Crystal & Space group & System & Method & Result \\
\hline
Sr$_3$Lu$_4$O$_9$ & No. 155 & - & SevenNet-l3i5 (machine-learned potential) & energy of formation -3.30 eV/atom \\
AlB$_3$P$_3$As & No. 6 & selenium incorporated on the arsenic sublattice, 1 out of 8 & r2SCAN+D3(BJ)-ATM & theoretical widest gap near the Fermi level 0.446 eV; theoretical gap between filled and empty levels 0.000 eV \\